Relaxed structures from a DFT study of As on Ga's site at the P core of the Lomer edge dislocation in GaP (F-43m)

They can include metastable forms and reference structures, such as a clean host or a free molecule. Learned potentials proposed many of the starting structures, and made any amorphous part.

The defect in the dipole's cell (AsGa279P280, charge +1, net moment 1 μB), relaxed in r2SCAN:
560
Lattice="19.1433 -19.3605 -1.9294 19.1434 19.3605 1.9258 0 0 15.4207" pbc="T T T"
Ga 19.172 -17.304 -0.001
P 17.367 -15.871 -0.001
P 21.185 -15.924 -0.002
Ga 19.656 -11.777 -0.002
Ga 23.493 -11.811 -0.002
Ga 15.908 -11.673 -0.001
Ga 12.146 -11.509 -0.002
P 25.493 -10.463 -0.002
P 21.593 -10.393 -0.002
P 10.205 -10.26 -0.002
P 14.077 -10.263 -0.002
P 17.821 -10.34 -0.001
Ga 8.296 -6.419 -0.001
Ga 12.121 -6.416 -0.001
Ga 15.873 -6.312 -0.001
Ga 19.594 -6.23 -0.001
Ga 23.459 -6.222 -0.001
Ga 27.395 -6.143 0
Ga 31.332 -6.13 0
P 10.209 -5.164 -0.001
P 6.464 -5.026 -0.001
P 13.959 -5.024 -0.001
P 17.663 -4.841 -0.001
P 21.475 -4.838 0
P 25.372 -4.791 0.002
P 33.353 -4.773 -0.002
P 29.361 -4.664 0
Ga 9 -1.19 -0.001
Ga 11.426 -1.192 0
Ga 5.326 -0.794 0
Ga 15.1 -0.785 -0.005
Ga 1.473 -0.716 0
Ga 18.943 -0.722 -0.012
Ga 22.933 -0.746 0.007
Ga 35.877 -0.671 -0.003
Ga 26.827 -0.6 0.001
Ga 31.929 -0.578 -0.003
P 18.791 -18.65 1.926
Ga 21.397 -14.557 1.926
Ga 17.585 -14.511 1.926
P 23.407 -13.206 1.926
P 19.544 -13.143 1.926
P 15.838 -12.997 1.927
Ga 10.208 -8.967 1.926
Ga 14.069 -8.969 1.926
Ga 17.824 -9.001 1.926
Ga 21.599 -9.005 1.926
Ga 25.488 -9.034 1.926
P 8.27 -7.714 1.924
P 12.142 -7.706 1.926
P 15.95 -7.626 1.926
P 19.691 -7.595 1.927
P 23.534 -7.621 1.927
P 27.424 -7.574 1.928
Ga 10.209 -3.885 1.927
Ga 6.581 -3.718 1.927
Ga 13.843 -3.715 1.925
Ga 17.471 -3.477 1.921
Ga 21.293 -3.467 1.926
Ga 25.253 -3.399 1.933
Ga 33.488 -3.374 1.925
Ga 29.372 -3.233 1.927
P 8.456 -2.43 1.926
P 11.967 -2.431 1.928
P 4.922 -2.131 1.928
P 15.502 -2.122 1.923
P 19.301 -2.056 1.923
P 23.17 -2.068 1.946
P 35.563 -2.034 1.925
P 27.171 -1.943 1.931
P 31.558 -1.93 1.925
Ga 7.857 1.827 1.927
Ga 12.551 1.829 1.926
Ga 3.886 2.009 1.928
Ga 16.522 2.015 1.928
Ga 20.382 2.084 1.934
Ga 24.188 2.106 1.932
Ga 34.531 2.117 1.925
Ga 27.707 2.568 1.927
Ga 31.006 2.573 1.926
P 10.208 2.981 1.927
P 5.99 3.327 1.927
P 14.423 3.33 1.926
P 18.361 3.453 1.918
P 22.201 3.483 1.932
P 25.761 3.763 1.927
P 32.948 3.77 1.925
P 29.353 4.117 1.926
Ga 8.268 7.409 1.928
Ga 12.142 7.416 1.931
Ga 16.044 7.586 1.948
Ga 19.902 7.6 1.936
Ga 23.638 7.671 1.916
Ga 27.411 7.848 1.924
P 10.206 8.878 1.929
P 14.051 8.92 1.936
P 17.962 8.976 1.93
P 21.74 9.024 1.926
P 25.471 9.082 1.918
Ga 23.69 13.05 1.925
Ga 19.97 13.139 1.927
Ga 16.115 13.153 1.928
P 18.094 14.533 1.927
P 21.905 14.518 1.926
P 20.768 0.706 3.843
Ga 25.487 10.382 3.848
Ga 19.172 -17.304 3.854
P 17.368 -15.871 3.854
P 21.186 -15.924 3.853
Ga 19.657 -11.776 3.854
Ga 23.494 -11.812 3.853
Ga 15.91 -11.672 3.854
Ga 12.149 -11.507 3.855
P 25.494 -10.464 3.853
P 21.594 -10.393 3.853
P 10.209 -10.257 3.855
P 14.08 -10.261 3.855
P 17.822 -10.339 3.854
Ga 8.294 -6.424 3.854
Ga 12.121 -6.415 3.853
Ga 15.875 -6.308 3.852
Ga 19.592 -6.226 3.854
Ga 23.454 -6.218 3.854
Ga 27.391 -6.139 3.856
Ga 31.328 -6.125 3.854
P 10.206 -5.167 3.854
P 6.464 -5.027 3.854
P 13.958 -5.023 3.853
P 17.663 -4.834 3.85
P 21.471 -4.834 3.856
P 25.365 -4.787 3.86
P 33.352 -4.771 3.853
P 29.357 -4.661 3.854
Ga 8.997 -1.192 3.854
Ga 11.419 -1.192 3.855
Ga 5.326 -0.794 3.855
Ga 15.085 -0.79 3.854
Ga 1.472 -0.717 3.856
Ga 18.937 -0.715 3.856
Ga 22.84 -0.678 3.854
Ga 35.876 -0.671 3.852
Ga 26.797 -0.585 3.854
Ga 31.928 -0.578 3.853
P 7.427 0.512 3.855
P 12.988 0.515 3.854
P 3.522 0.663 3.856
P 16.893 0.668 3.853
P 24.663 0.776 3.856
P 34.049 0.783 3.852
P 28.236 1.289 3.854
P 30.477 1.291 3.853
Ga 10.208 4.447 3.855
Ga 6.152 4.709 3.855
Ga 14.262 4.714 3.855
Ga 18.159 4.814 3.859
Ga 21.973 4.855 3.861
Ga 25.662 5.089 3.855
Ga 33.045 5.091 3.853
Ga 29.354 5.365 3.853
P 8.249 5.964 3.855
P 12.168 5.967 3.855
P 16.149 6.162 3.855
P 20.015 6.221 3.855
P 23.723 6.359 3.853
P 27.419 6.567 3.853
P 31.286 6.57 3.853
Ga 10.213 10.32 3.857
Ga 14.072 10.345 3.862
Ga 17.963 10.367 3.857
Ga 21.739 10.365 3.855
P 16.03 11.749 3.856
P 23.615 11.733 3.852
P 12.141 11.799 3.858
P 19.873 11.769 3.854
Ga 18.279 15.908 3.854
Ga 22.098 15.876 3.854
P 20.278 17.294 3.854
P 18.791 -18.65 5.781
Ga 21.397 -14.557 5.781
Ga 17.585 -14.511 5.781
P 23.407 -13.207 5.781
P 19.544 -13.143 5.781
P 15.838 -12.997 5.782
Ga 10.209 -8.966 5.783
Ga 14.071 -8.966 5.782
Ga 17.823 -9 5.782
Ga 21.598 -9.005 5.781
Ga 25.488 -9.034 5.78
P 8.271 -7.713 5.785
P 12.143 -7.704 5.783
P 15.951 -7.621 5.782
P 19.69 -7.594 5.781
P 23.532 -7.621 5.78
P 27.424 -7.575 5.78
Ga 10.207 -3.885 5.781
Ga 6.58 -3.719 5.782
Ga 13.839 -3.717 5.782
Ga 17.463 -3.483 5.781
Ga 21.285 -3.458 5.781
Ga 25.234 -3.382 5.78
Ga 33.487 -3.374 5.78
Ga 29.365 -3.23 5.781
P 8.454 -2.43 5.782
P 11.964 -2.432 5.782
P 4.921 -2.131 5.783
P 15.496 -2.126 5.782
P 19.286 -2.064 5.782
P 23.146 -2.041 5.781
P 35.562 -2.034 5.78
P 27.16 -1.936 5.781
P 31.556 -1.93 5.78
Ga 7.858 1.827 5.782
Ga 12.551 1.831 5.782
Ga 3.887 2.009 5.783
Ga 16.523 2.014 5.781
Ga 20.384 2.062 5.781
Ga 24.179 2.114 5.781
Ga 34.531 2.117 5.78
Ga 27.706 2.57 5.78
Ga 31.005 2.572 5.78
P 10.209 2.981 5.782
P 5.991 3.326 5.782
P 14.424 3.329 5.782
P 18.37 3.44 5.782
P 22.194 3.484 5.782
P 25.761 3.765 5.781
P 32.947 3.769 5.78
P 29.353 4.117 5.78
Ga 8.271 7.409 5.782
Ga 12.15 7.413 5.782
Ga 16.065 7.558 5.782
Ga 19.903 7.593 5.782
Ga 23.651 7.688 5.781
Ga 27.415 7.851 5.781
P 10.211 8.875 5.782
P 14.067 8.904 5.782
P 17.966 8.973 5.782
P 21.741 9.022 5.781
P 25.482 9.094 5.781
Ga 23.692 13.049 5.781
Ga 19.971 13.14 5.781
Ga 16.115 13.154 5.782
P 18.095 14.533 5.782
P 21.906 14.518 5.781
Ga 19.172 -17.305 7.709
P 17.367 -15.871 7.709
P 21.185 -15.924 7.708
Ga 19.655 -11.776 7.709
Ga 23.492 -11.811 7.708
Ga 15.908 -11.672 7.709
Ga 12.146 -11.508 7.71
P 25.492 -10.464 7.708
P 21.593 -10.393 7.708
P 10.206 -10.259 7.711
P 14.078 -10.262 7.709
P 17.821 -10.339 7.709
Ga 8.296 -6.419 7.711
Ga 12.122 -6.414 7.711
Ga 15.875 -6.307 7.712
Ga 19.592 -6.226 7.709
Ga 23.455 -6.218 7.707
Ga 27.392 -6.14 7.704
Ga 31.33 -6.129 7.706
P 10.208 -5.163 7.71
P 6.463 -5.026 7.711
P 13.959 -5.022 7.711
P 17.663 -4.834 7.713
P 21.471 -4.834 7.706
P 25.366 -4.787 7.701
P 33.352 -4.772 7.707
P 29.359 -4.663 7.706
Ga 8.998 -1.192 7.709
Ga 11.419 -1.192 7.709
Ga 5.326 -0.794 7.71
Ga 15.085 -0.79 7.709
Ga 1.472 -0.717 7.71
Ga 18.937 -0.715 7.708
Ga 22.841 -0.679 7.707
Ga 35.876 -0.672 7.707
Ga 26.797 -0.585 7.707
Ga 31.928 -0.578 7.707
P 7.427 0.512 7.71
P 12.988 0.514 7.709
P 3.522 0.663 7.711
P 16.893 0.668 7.71
P 20.768 0.706 7.719
P 24.663 0.775 7.706
P 34.049 0.783 7.707
P 28.236 1.289 7.707
P 30.477 1.291 7.708
Ga 10.208 4.446 7.71
Ga 6.152 4.709 7.71
Ga 14.262 4.714 7.708
Ga 18.159 4.814 7.705
Ga 21.973 4.855 7.702
Ga 25.662 5.089 7.707
Ga 33.045 5.091 7.707
Ga 29.354 5.364 7.708
P 8.249 5.964 7.71
P 12.168 5.967 7.709
P 16.149 6.162 7.709
P 20.015 6.221 7.708
P 23.723 6.359 7.709
P 27.419 6.567 7.708
P 31.286 6.57 7.708
Ga 10.213 10.319 7.708
Ga 14.072 10.344 7.703
Ga 17.963 10.367 7.707
Ga 21.739 10.365 7.708
Ga 25.487 10.382 7.714
P 16.03 11.749 7.708
P 23.615 11.733 7.709
P 12.141 11.798 7.707
P 19.873 11.769 7.709
Ga 18.279 15.908 7.709
Ga 22.097 15.875 7.709
P 20.278 17.294 7.709
P 18.791 -18.65 9.636
Ga 21.395 -14.557 9.636
Ga 17.582 -14.511 9.636
P 23.405 -13.206 9.636
P 19.542 -13.143 9.636
P 15.836 -12.997 9.637
Ga 10.208 -8.966 9.638
Ga 14.069 -8.969 9.637
Ga 17.823 -9.001 9.637
Ga 21.599 -9.005 9.636
Ga 25.488 -9.034 9.635
P 8.271 -7.711 9.638
P 12.142 -7.706 9.638
P 15.949 -7.626 9.637
P 19.691 -7.595 9.636
P 23.533 -7.621 9.634
P 27.423 -7.574 9.633
Ga 10.21 -3.883 9.638
Ga 6.581 -3.717 9.638
Ga 13.843 -3.714 9.639
Ga 17.471 -3.477 9.642
Ga 21.293 -3.467 9.636
Ga 25.254 -3.4 9.628
Ga 33.488 -3.375 9.635
Ga 29.372 -3.235 9.633
P 8.456 -2.429 9.638
P 11.967 -2.429 9.637
P 4.922 -2.131 9.638
P 15.503 -2.121 9.64
P 19.301 -2.056 9.641
P 23.17 -2.069 9.615
P 35.563 -2.034 9.635
P 27.171 -1.944 9.63
P 31.558 -1.931 9.635
Ga 7.857 1.827 9.637
Ga 12.551 1.829 9.637
Ga 3.886 2.009 9.638
Ga 16.522 2.015 9.635
Ga 20.382 2.084 9.629
Ga 24.188 2.105 9.63
Ga 34.531 2.117 9.635
Ga 27.707 2.568 9.634
Ga 31.006 2.573 9.635
P 10.208 2.98 9.637
P 5.99 3.326 9.637
P 14.423 3.33 9.638
P 18.362 3.452 9.645
P 22.201 3.483 9.631
P 25.761 3.763 9.634
P 32.948 3.769 9.635
P 29.353 4.117 9.635
Ga 8.268 7.409 9.637
Ga 12.143 7.415 9.633
Ga 16.044 7.586 9.616
Ga 19.902 7.6 9.627
Ga 23.638 7.671 9.646
Ga 27.411 7.849 9.637
P 10.207 8.877 9.636
P 14.052 8.919 9.628
P 17.962 8.976 9.634
P 21.74 9.024 9.636
P 25.471 9.082 9.643
Ga 23.69 13.05 9.637
Ga 19.97 13.14 9.636
Ga 16.114 13.153 9.636
P 18.094 14.533 9.636
P 21.904 14.518 9.637
P 20.86 0.638 11.539
Ga 21.93 4.831 11.55
Ga 18.098 4.893 11.516
P 16.1 6.207 11.545
Ga 19.169 -17.304 11.564
P 17.364 -15.871 11.564
P 21.183 -15.924 11.564
Ga 19.655 -11.777 11.564
Ga 23.492 -11.812 11.563
Ga 15.908 -11.673 11.564
Ga 12.146 -11.509 11.565
P 25.492 -10.463 11.563
P 21.593 -10.393 11.563
P 10.205 -10.259 11.565
P 14.077 -10.263 11.564
P 17.821 -10.34 11.564
Ga 8.296 -6.418 11.565
Ga 12.121 -6.415 11.565
Ga 15.873 -6.312 11.564
Ga 19.593 -6.23 11.564
Ga 23.459 -6.222 11.563
Ga 27.395 -6.143 11.561
Ga 31.331 -6.13 11.562
P 10.209 -5.163 11.565
P 6.463 -5.026 11.566
P 13.959 -5.024 11.565
P 17.663 -4.841 11.564
P 21.475 -4.838 11.562
P 25.372 -4.791 11.558
P 33.352 -4.773 11.563
P 29.361 -4.665 11.562
Ga 9 -1.19 11.565
Ga 11.425 -1.19 11.565
Ga 5.326 -0.794 11.566
Ga 15.1 -0.784 11.569
Ga 1.472 -0.716 11.566
Ga 18.943 -0.721 11.576
Ga 22.933 -0.747 11.554
Ga 35.877 -0.672 11.563
Ga 26.827 -0.6 11.56
Ga 31.929 -0.579 11.563
P 7.428 0.512 11.565
P 12.996 0.517 11.567
P 3.522 0.663 11.566
P 16.913 0.683 11.573
P 24.699 0.761 11.55
P 34.049 0.783 11.562
P 28.242 1.287 11.562
P 30.48 1.293 11.563
Ga 10.201 4.447 11.564
Ga 6.149 4.709 11.565
Ga 14.244 4.72 11.559
Ga 25.653 5.082 11.561
Ga 33.042 5.092 11.562
Ga 29.347 5.363 11.563
P 8.245 5.965 11.565
P 12.156 5.972 11.563
P 20 6.23 11.559
P 23.697 6.33 11.581
P 27.41 6.563 11.565
P 31.28 6.568 11.563
Ga 10.212 10.32 11.563
Ga 14.072 10.343 11.562
Ga 17.961 10.366 11.562
Ga 21.736 10.366 11.564
Ga 25.488 10.386 11.565
P 16.029 11.749 11.564
P 23.613 11.733 11.564
P 12.141 11.797 11.563
P 19.87 11.77 11.564
Ga 18.279 15.907 11.564
Ga 22.097 15.876 11.564
P 20.278 17.294 11.564
P 18.791 -18.65 13.492
Ga 21.395 -14.557 13.491
Ga 17.582 -14.511 13.492
P 23.405 -13.206 13.491
P 19.542 -13.143 13.491
P 15.836 -12.997 13.492
Ga 10.208 -8.967 13.492
Ga 14.069 -8.969 13.492
Ga 17.824 -9.001 13.492
Ga 21.6 -9.006 13.491
Ga 25.489 -9.035 13.491
P 8.271 -7.711 13.492
P 12.142 -7.706 13.492
P 15.95 -7.626 13.492
P 19.692 -7.596 13.492
P 23.535 -7.622 13.491
P 27.424 -7.574 13.491
Ga 10.211 -3.883 13.492
Ga 6.581 -3.717 13.493
Ga 13.842 -3.716 13.492
Ga 17.465 -3.489 13.492
Ga 21.297 -3.473 13.491
Ga 25.264 -3.41 13.491
Ga 33.489 -3.376 13.491
Ga 29.377 -3.238 13.491
P 8.456 -2.428 13.492
P 11.968 -2.43 13.493
P 4.922 -2.131 13.493
P 15.503 -2.126 13.492
P 19.295 -2.072 13.492
P 23.185 -2.083 13.491
P 35.563 -2.034 13.49
P 27.178 -1.947 13.491
P 31.56 -1.931 13.491
Ga 7.853 1.828 13.493
Ga 12.534 1.832 13.493
As 20.391 1.921 13.492
Ga 3.884 2.009 13.493
Ga 16.492 2.032 13.492
Ga 24.215 2.052 13.491
Ga 34.527 2.117 13.49
Ga 27.696 2.561 13.491
Ga 31 2.576 13.491
P 10.2 2.982 13.493
P 5.987 3.327 13.493
P 14.396 3.34 13.493
P 22.176 3.4 13.492
P 18.16 3.644 13.493
P 25.741 3.758 13.491
P 32.943 3.771 13.49
P 29.339 4.114 13.49
Ga 8.268 7.409 13.492
Ga 12.141 7.416 13.492
Ga 16.048 7.58 13.492
Ga 19.896 7.598 13.492
Ga 23.641 7.684 13.491
Ga 27.41 7.849 13.491
P 10.206 8.878 13.492
P 14.053 8.916 13.492
P 17.96 8.976 13.492
P 21.735 9.023 13.491
P 25.475 9.088 13.491
Ga 19.969 13.139 13.492
Ga 23.69 13.05 13.491
Ga 16.114 13.152 13.492
P 18.094 14.532 13.492
P 21.904 14.518 13.492
P 7.428 0.512 15.421
P 12.995 0.517 15.418
P 20.858 0.638 15.445
P 3.522 0.663 15.421
P 16.913 0.682 15.41
P 24.699 0.761 15.432
P 34.049 0.783 15.418
P 28.242 1.287 15.42
P 30.48 1.293 15.418
Ga 10.201 4.448 15.421
Ga 6.149 4.709 15.421
Ga 14.244 4.72 15.426
Ga 21.929 4.831 15.434
Ga 25.653 5.082 15.42
Ga 33.042 5.091 15.418
Ga 29.347 5.362 15.418
P 8.245 5.965 15.421
P 12.156 5.972 15.422
P 16.1 6.208 15.44
P 19.999 6.23 15.424
P 23.697 6.33 15.401
P 27.409 6.563 15.417
P 31.28 6.568 15.417
Ga 10.212 10.32 15.421
Ga 14.072 10.343 15.423
Ga 17.961 10.366 15.422
Ga 21.736 10.366 15.419
Ga 25.488 10.386 15.418
P 16.029 11.749 15.421
P 23.613 11.733 15.418
P 12.141 11.797 15.421
P 19.87 11.77 15.42
Ga 18.279 15.907 15.42
Ga 22.097 15.876 15.419
P 20.278 17.294 15.419
Ga 18.097 4.893 15.468
